Q: What does r2SCAN+rVV10//rev-vdW-DF2 give for the Ru(CO)5 adsorbate on the Al termination of RuAl(100) with an existing C2H5 adlayer (5.0 C2H5 nm⁻²) (surface cell area 1.61 nm²) (remark: a rough estimate, and no saddle)?
A: The E_pen through the adlayer (relative to the gas phase) is 0.77 eV.

Task: estimate the rev-vdW-DF2 result for the sublimation Y2(OtBu)2(C5H5)4(s) → Y2(OtBu)2(C5H5)4(g) (molecular crystal, space group P21/c, Z = 2 in the primitive cell, hypothetical structure based on the Er analogue) (remark: this method missed its lab check on differences between like compounds; this functional's sublimation energies depend on the pseudopotentials).
Answer: magnitude of the static lattice energy (vibrations neglected) 172.3 kJ/mol, ΔH_sub(298 K) 168.2 kJ/mol, negative of the intermolecular lattice energy 176.0 kJ/mol and negative of the monomer deformation energy in the crystal (−E_def) -3.8 kJ/mol

Task: estimate the B3LYP-D4/C-PCM with 12 explicit outer waters result for [WO3(C6H5O3)(OH)]²⁻ in aqueous solution (octahedral, singlet, ligand bound by 1 carbonyl O and 1 phenolic O; ligand, in any protonation state: maltolate).
Answer: mean W–O(phenolic) bond length 2.177 Å, mean W–O=C bond length 2.293 Å, average W–O distance to the oxo ligands 1.793 Å, mean W–O(hydroxo) distance 2.053 Å, no. of H-bonds donated to outer H₂O 0.00 and number of HOH···solute hydrogen bonds from the outer waters 10

Q: What does r2SCAN ΔSCF on r2SCAN+rVV10 geometries give for a Cl atom (in Cl2HOV; bonded to V; one of 2 alike) of the adsorbed product of the step O-VCl3* + H2O → O-VCl2(OH)* + HCl (earlier: VCl4 binds at O-H and loses Cl as HCl) on α-cristobalite SiO2(101) with 4.9 Q³ silanols/nm² (adsorbed at an areal density of 0.61/nm²) (remark: its lab check passed, but had no case like this; the product may have lower forms)?
A: The Cl 2p3/2 binding energy (referenced to the vacuum level of the adsorbate-free surface, calibrated to one measured line) is 204.62 eV.

Task: estimate the HSE06 ΔSCF on r2SCAN+rVV10 geometries result for a surface Ga atom (bonded to 5 O; 1.6 Å below the adsorbate-free surface's top heavy atom) beside reacted SiH(NMe2)3 (split into C4H12N2Si (on Ga and O), H (on Ga) and C2H6N (on Ga)) on bare (010) β-Ga2O3 (adsorbed at an areal density of 0.73/nm²) (remark: its lab check passed, but had no case like this; the surface is metastable, as it has a lower form; its calibration, in a metal, may not carry over; other products may be lower).
Answer: Ga 2p3/2 binding energy (referenced to the vacuum level of the adsorbate-free surface, calibrated to one measured line) 1123.22 eV

Task: estimate the r2SCAN with HSE06 band edges result for Ti on Al's site in rhombohedral LaAlO3 (space group R-3c) (remark: a further charge may be stable; this method missed its lab check).
Answer: most positive stable charge 1 e

Q: What does HSE06 give for the nitrogen vacancy with an added hydrogen atom near the interface of Si3N4 deposited on the polar faces of Al0.25Ga0.75N (1.2 Å into a-Si3N4 from interface 1, where Si3N4 meets the metal-polar (0001) face of Al0.25Ga0.75N) (remark: one site in one model; the passivant doesn't stay bonded at the defect; its depth differs with its charge; not checked against measurements)?
A: The binding energy with respect to atomic H (positive = exothermic binding), q = +3 → +3 is 2.86 eV, the binding energy with respect to atomic H (positive = exothermic binding), q = +2 → +2 is 3.84 eV, the E_bind(H) (relative to the isolated atom, εF at the VBM of Al0.25Ga0.75N, positive if exothermic) is 3.71 eV and the binding energy with respect to free atomic hydrogen for a mid-gap Fermi level in Al0.25Ga0.75N (positive means favourable) is 2.69 eV.

Task: estimate the PBEsol ΔSCF on r2SCAN+rVV10 geometries result for a surface Co atom (bonded to 9 Co, and to C and O of the adsorbate; 0.1 Å above the adsorbate-free surface's top heavy atom) beside the adsorbed product of the step OMe* → H2C=O* + H* (earlier: OMe is adsorbed alone) on clean Co(0001) (adsorbed at an areal density of 1.19/nm²) (remark: its calibration, in a metal, may not carry over; the product may have lower forms; about the mean of a spin-split line).
Answer: BE(Co 2p3/2) relative to the Fermi edge with single-line experimental calibration 778.32 eV

Q: What does r2SCAN ΔSCF give for an In atom (neighbours O at 2.11, 2.12, 2.21, 2.21, 2.27 and 2.32 Å; nearest metal Ga at 3.02 Å) in amorphous In-Ga-Zn oxide (In:Ga:Zn = 1:3:6) (defect-free, quenched sample 6) (remark: not checked against measurements; a learned potential made the glass)?
A: The core-electron binding energy shift ΔCEBE of In 3d from the In mean in the defect-free film is -0.25 eV.

Q: What does ωB97M-V/SMD//B3LYP-D4 with no outer waters give for the aqueous conversion of [Ba(C2H6O7P2)(H2O)7] (tricapped trigonal prismatic, singlet, ligand bound by 2 phosphoryl O, protonated at alcohol O and phosphoryl O ×2) to [Ba(C2H6O7P2)(H2O)6] (capped square antiprismatic, singlet, ligand bound by 1 alcohol OH and 2 phosphoryl O, protonated at coordinated alcohol O and phosphoryl O ×2) (balanced by liquid water; ligand, in any protonation state: 1-hydroxyethane-1,1-diphosphonate) (remark: not checked against measurements)?
A: The change in standard Gibbs free energy at 25 °C is -5.2 kJ/mol.

Task: estimate the r2SCAN result for an O atom (bonded to 1 In and 2 Ga; 2.55 Å from the defect) at an O vacancy holding one H (charge +1; as H on metal; the missing O was bonded to 2 In and 2 Ga; nearest metals Ga at 1.9 Å, In at 2.3 Å, Ga at 2.4 Å, In at 2.5 Å and Ga at 3.4 Å) in amorphous In-Ga oxide (In:Ga = 3:1) (remark: such values missed their lab check; a learned potential made the glass; the structure isn't a minimum in HSE06; includes a lasting rearrangement of the glass; the sign means little, as η is near 1).
Answer: ¹⁷O C_Q 5.03 MHz and EFG tensor asymmetry 1

Q: What does HSE06 give for the point defect O_i in C-type Y2O3 (N↑ − N↓ equivalent to 0 μB at q = 0 and 1 μB at q = -1, higher-lying local minimum at q = 0) (remark: a lower electronic state was found; one charge is never the lowest (negative U); one vibration describes it poorly; from an extrapolated curve; such barriers missed their lab check, and real ones can be far lower)?
A: The Marcus-theory energy barrier to electron capture, initial charge 0 is 0.01 eV.

Q: What does r2SCAN on PBEsol geometries give for Rh50Ti50 in the amorphous state (from a melt-quench simulation) (remark: a learned potential made the glass)?
A: The N(EF) is 0.76 states/(eV atom).

Q: What does ωB97X-D3(BJ) give for the vapor-phase conversion of ReF6 and CH3 into ReF5 and CH3F by an abstraction mechanism?
A: The ΔS‡(298 K, 1 bar) from separated reactants on the triplet surface is -116.5 J/(mol K) and the zero-point correction to the triplet barrier height measured from the separated reactants is 9.6 kJ/mol.

Task: estimate the r2SCAN+rVV10//rev-vdW-DF2 result for PtF2/Pt(111) (remark: the same calculation in rev-vdW-DF2 missed its lab check on binding energies).
Answer: ΔG_ads (harmonic approximation, 200 °C, 10 Pa) -1.87 eV, ΔG_ads (harmonic approximation, 300 °C, 10 Pa) -1.62 eV and ΔG_ads (harmonic approximation, 400 °C, 10 Pa) -1.37 eV

Task: estimate the ωB97X-D3(BJ) result for the gas-phase formation of SiHCl2SiF3 and HF from SiF4 and SiH2Cl2 by silylation.
Answer: entropy change of the reaction at 298 K and 1 bar 5.1 J/(mol K) and ΔZPE of reaction -3.1 kJ/mol